{"formula": "Al3Nb", "sg": "I4/mmm, tetragonal", "case": "vacancy-mediated Ir diffusion, substituting for Al, as a complex with a vacant Al site", "xc": "RPBE on r²SCAN geometries", "remark": "the same calculation in r2SCAN missed its lab check", "Q at fixed vacancy concentration [eV]": 1.94}
{"formula": "Ge(100)-2×1 with both atoms of every dimer capped by a single H", "case": "reaction Ge-H* + AlMe2(OiPr) → Ge-Me* + AlHMe(OiPr) (ligand's swap with surface hydrogen), surface supercell of 1.28 nm²", "xc": "ωB97M-V//r²SCAN+rVV10", "remark": "not checked against measurements", "ΔE_ads before reaction (negative if bound) [eV]": -0.68, "energy change on going from the separated reactants to the separated products [eV]": 0.12, "E(adsorbed products) − E(separated reactants), before desorption [eV]": -0.48, "E_des of the gaseous product [eV]": 0.60}
{"formula": "single Na adatom on uncoated InP(110)", "xc": "rev-vdW-DF2", "remark": "the same calculation in r2SCAN+rVV10 missed its lab check on barriers", "E_d (hopping, second easiest direction) [eV]": 0.581}
{"formula": "Mo((CH3)3CN)2Cl2/purge/Al(CH3)3/purge sequence for thermal ALD of Mo on Mo(110)", "case": "doses: 10 Pa for 2 s then 100 Pa for 10 s, with 5 s purges", "xc": "a mean-field microkinetic model on rev-vdW-DF2 (worse than guessing on published processes)", "remark": "this model missed its lab check; the model has no sink for the precursor's carbon, so any that stays limits growth; saturation is unsure, as dense layers rebuild the surface; no growth of Mo, with solid C favoured; that may be false, as this functional puts deposition too far uphill", "net GPC (Mo, 100 °C) [atoms/nm²]": 0.00, "net GPC (Mo, 200 °C) [atoms/nm²]": 0.00, "net GPC (Mo, 300 °C) [atoms/nm²]": 0.00, "net GPC (Mo, 400 °C) [atoms/nm²]": 0.00}
{"formula": "bare ZrN(100)", "case": "ordered monolayer of the thiol C18H38S (R-SH → RS* + ½ H2, R = octadecyl), 3.82 molecules per nm², 2 per cell", "xc": "BEEF-vdW on rev-vdW-DF2 geometries", "remark": "this kind of calculation missed its lab check; such changes were mostly too negative", "change in work function after coating (Δφ) [eV]": 1.01}
{"formula": "missing O atom with N added, near the boundary of amorphous HfO2 on amorphous InGa3Zn2O8", "case": "2.0 Å into the a-HfO2 from interface 1", "xc": "HSE06", "remark": "one site in one model; includes a wider rearrangement of the stack; a lower state of another sort isn't counted; a lower structure may be missing; the defect moves or rebonds away from this site; not checked against measurements", "E_reaction (passivation, N2 reservoir) at E_F = E_midgap of amorphous InGa3Zn2O8, negative for exothermic [eV]": -0.45, "passivation reaction energy with NH3 as source and 3/2 H2 as by-product, E_F at mid-gap of amorphous InGa3Zn2O8 (negative if exothermic) [eV]": 0.67}
{"formula": "a bilayer of α-In2Se3-type In2S3 (fourfold side up) on α-In2Se3-type In2S3 (fourfold side down) in AbBcA BaCcB stacking", "case": "under a vertical pressure of 4 GPa, sites lettered from the bottom, anions in capitals", "xc": "optB86b-vdW", "remark": "not checked against measurements; a layer's own planes slip at some shifts, so it may keep its form only by symmetry", "VB edge position relative to E_vac on the upper side [eV]": -5.239, "CB edge position vs. top vacuum level [eV]": -4.607}
{"formula": "Sb-substituted 2H-WSe2 (P63/mmc, 6.25% of the Se sublattice, 2.0×10²¹ dopants/cm³)", "case": "layered bulk, periodic dopants (q = 0), undoped r2SCAN+rVV10 cell, w/o SOC", "xc": "r²SCAN on r²SCAN+rVV10 geometries", "remark": "not checked against measurements; the sampled k-points may miss some valleys", "Fermi level position below the valence band maximum of the undoped host at the same hole concentration with a jellium background [eV]": 0.461}
{"formula": "the reaction H2* + O* → OH* + H* on Si-terminated Mo5Si3(110)", "xc": "RPBE//rev-vdW-DF2", "remark": "not checked against measurements", "reaction energy with each species adsorbed separately [eV]": -0.28}
{"formula": "amorphous Ga-Zn oxide (Ga:Zn = 1:5)", "case": "O atom (bonded to 1 Ga and 3 Zn; 3.64 Å from the defect) at interstitial H (charge +1; as a hydroxyl; nearest metals Ga at 2.5 Å, Zn at 2.6 Å, Zn at 2.9 Å, Zn at 2.9 Å and Zn at 3.0 Å)", "xc": "r²SCAN", "remark": "such values missed their lab check; a learned potential made the glass", "¹⁷O quadrupolar coupling constant C_Q [MHz]": 5.28, "asymmetry parameter η of the electric field gradient tensor": 0.25}
{"formula": "amorphous GaZnO_x (Ga/Zn = 5/1)", "case": "O atom (bonded to 2 Ga and 1 Zn; 2.93 Å from the defect) (the lower in shift of 2 such) at an O vacancy with one H 2.4 Å away (charge -1; as H on metal; the missing O was bonded to 3 Ga; the metals nearest to the vacant site are Ga at 1.5 Å, Ga at 1.7 Å, Ga at 2.1 Å, Ga at 3.1 Å and Zn at 3.4 Å)", "xc": "r²SCAN", "remark": "not checked against measurements; a learned potential made the glass; metals trap two of the electrons; without the cell's charged background, about 0.2 eV higher per unit of positive charge; with the core hole its sign may differ", "initial-state O 1s core-level binding energy shift relative to the O average in the defect-free film [eV]": -0.19, "defect-induced initial-state shift in the O 1s binding energy of the same atom [eV]": -0.24}
{"formula": "a free-standing (001) film of 6 cation layers cut from monoclinic (P21/c) ZrO2", "case": "2×1 cell, bare, doped with 2 Gd for Zr and 1 O vacancy per 54 Å² cell, dopants in the middle layers", "xc": "r²SCAN+rVV10", "remark": "not checked against measurements; includes the doped film's leaving its phase", "solution energy E_sol referenced to C-type Gd2O3 and monoclinic ZrO2 [eV per Gd]": 0.102, "absolute change on doping in the vacuum-level difference between the two faces [eV]": 0.02}
{"formula": "ordered Hf0.5Zr0.5O2", "sg": "Pc, monoclinic", "case": "substitutional W on the Hf site paired with substitutional Sc on the Hf site, polar orthorhombic phase, Hf and Zr in alternate (001) planes, charge +1, atom: Sc with 7 O at 2.05 to 2.38 Å, part of the defect", "xc": "r²SCAN", "net Bader charge on Sc in the ground state [e]": 2.12}
{"formula": "Ti", "sg": "P63/mmc, hexagonal", "case": "free-standing (0001) nanofilm (thickness 1.16 nm), number of atomic layers: 5, T: 300 K, transport axis: [1-100]", "xc": "RPBE on rescaled r²SCAN geometries", "remark": "not checked against measurements; functionals differ widely on its moments", "ballistic conductance divided by width (G_b/W) [G₀/nm]": 8.42, "Sharvin conductance per unit area [×10¹⁵ S/m²]": 0.557, "ballistic conductance per area normalized to the bulk value": 0.926, "electrical conductivity normalized to the bulk value for the same constant relaxation time": 0.748, "percentage of ballistic conductance from the spin channel that dominates transport [%]": 50}
{"formula": "Tb-substituted m-phase Hf0.5Zr0.5O2 (P21/c) with a Tb cation fraction of 18.8% and a compensating O-vacancy fraction of 4.69%", "case": "zero pressure, one Hf13Zr13Tb6O61 SQS", "xc": "HSE06 on r²SCAN+rVV10 geometries", "remark": "not checked against measurements; the polar phase is strongly distorted; a more distorted form of the stress-free polar phase is lower; 4f levels left out", "highest occupied level relative to that of the polar Pca2_1 phase, aligned at the anions [eV]": -0.06, "conduction band edge relative to that of the polar Pca21 phase, with levels aligned at the anions [eV]": -0.11}
{"formula": "interstitial O near the interface of Al2O3 on cation-terminated In0.5Ga0.5As(001)", "case": "0.7 Å into the In0.5Ga0.5As from interface 2, the lower cation-terminated (001) face of In0.5Ga0.5As against Al2O3, bonded to 1 Al + 1 Ga + 1 In at charge 0, bonded to 1 Al + 1 Ga at charge -2, Fermi level at the VBM of In0.5Ga0.5As, against O2 molecules", "xc": "HISS", "remark": "one site in one model; the defect moves or rebonds away from this site; not checked against measurements", "formation energy of the 0 charge state [eV]": -1.50, "formation energy of the -1 charge state [eV]": 0.00}
{"formula": "Zn_4 adsorbed on pristine β-Si3N4(0001)", "case": "lowest-energy 2D structure, lying flat", "xc": "r²SCAN+rVV10", "remark": "the surface is metastable, as it has a lower form", "d_min(Zn-Zn) in the cluster [Å]": 2.40, "minimum distance to surface N atoms [Å]": 1.94, "net Bader charge of the cluster [e]": 1.50, "Σm_Hirshfeld over the cluster atoms (spin only) [μ_B]": 0.0, "cluster–support adhesion energy, E_adh (gas-phase cluster fixed in the adsorbed geometry as reference, positive for binding) [eV]": 7.69}
{"formula": "gas-phase protolysis Cu(P(CH3)3)Cp + HCOOH → Cu(P(CH3)3)(HCOO) + CpH", "xc": "ωB97M-V//ωB97X-D3(BJ)", "remark": "this method missed its lab check on activation energies", "298 K activation enthalpy for the singlet channel measured from the separated-reactant asymptote [kJ mol⁻¹]": 21.7}
{"formula": "ferroelectric o-phase (Pca21) Hf0.5Zr0.5O2 (001) layer between two grounded N-terminated TiN (111) contacts", "case": "8 cation planes thick, ordered alloy, rock-salt TiN strained to fit the film, abrupt single-domain model, polarization counted from cubic fluorite, with 1/2 O removed for each outermost cation at its top interface", "xc": "RPBE on r²SCAN+rVV10 geometries", "remark": "not checked against measurements; an electrode reconstructed; such voltages were far off in lab checks, mostly with the wrong sign", "V_bi at D = 0 (top electron barrier minus bottom) [V]": -0.66}
{"formula": "bare Si(111), with adatoms and rest atoms (2×2)", "case": "surface Si atom (bonded to 4 Si; 2.0 Å below the adsorbate-free surface's top heavy atom; one of 2 alike) beside reacted BCl3 (split into BCl2 (on Si) and Cl (on Si)), adsorbed at a surface density of 0.65 × 10¹⁴ per cm²", "xc": "r²SCAN ΔSCF on r²SCAN+rVV10 geometries", "remark": "its lab check passed, but had no case like this; the real surface's full reconstruction is left out; other products may be lower", "Si 2p3/2 binding energy (referenced to the vacuum level of the adsorbate-free surface, calibrated to one measured line) [eV]": 103.92, "Si 2p3/2 CLS relative to the substrate component [eV]": -0.16, "initial-state Si 2p3/2 chemical shift referenced to the substrate signal [eV]": -0.20, "final-state term of ΔE_B(Si 2p3/2) relative to the substrate peak [eV]": 0.04}
{"formula": "β-Ga2O3", "case": "vacancy on the Ga sublattice paired with substitutional N on the O site, CN(Ga site) = 4 O at 1.84 Å on average, CN(O site) = 3 Ga at 1.87 Å on average, total moment 0 μ_B in the +2 charge state and 1 μ_B in the +1 charge state", "xc": "r²SCAN", "remark": "one charge is never the lowest (negative U); the same atoms are lower as another defect; it has rearranged away from the named sites; the host also self-traps holes; such energies were too low in their lab check", "vertical emission energy for radiative capture of a hole by the defect in charge state +1 [eV]": 0.24}
{"formula": "reaction Rh(C2H4)2(acac)* + O* → Rh(CH3C(O)CHC(CH2)O)(C2H4)2* + OH* on Rh(100)", "case": "acac: acetylacetonate", "xc": "harmonic transition-state theory on RPBE//rev-vdW-DF2", "log10 of the forward rate constant in site⁻¹ s⁻¹ at 200 °C and unit coverages": 2.4, "log10 of the forward rate constant in site⁻¹ s⁻¹ at 300 °C and unit coverages": 4.2, "log10 of the forward rate constant in site⁻¹ s⁻¹ at 400 °C and unit coverages": 5.4, "log10 of the backward rate constant in site⁻¹ s⁻¹ at 300 °C and unit coverages": -1.5}
{"formula": "non-crystalline Co65Ta35", "case": "melt-quench structure, FM start, frozen ions, spin-up and spin-down conductivities added", "xc": "LDA + Kubo-Greenwood on PBEsol geometries", "remark": "the same calculation in PBEsol missed its lab check on glasses; spin mixing could raise it; from only two cells; a learned potential made the glass", "residual resistivity [μΩ-cm]": 144}
{"formula": "amorphous GaZnO_x (Ga/Zn = 1/2)", "case": "O atom (bonded to 1 Ga and 3 Zn; 3.11 Å from the defect) at an O vacancy holding one H (charge +1; as H on metal; the missing O was bonded to 1 Ga and 3 Zn; nearest metals Zn at 1.7 Å, Zn at 2.3 Å, Zn at 2.5 Å, Zn at 2.6 Å and Ga at 3.3 Å)", "xc": "r²SCAN", "remark": "such values missed their lab check; a learned potential made the glass; includes a lasting rearrangement of the glass", "¹⁷O quadrupolar coupling constant C_Q [MHz]": 3.22, "asymmetry parameter η of the electric field gradient tensor": 0.56}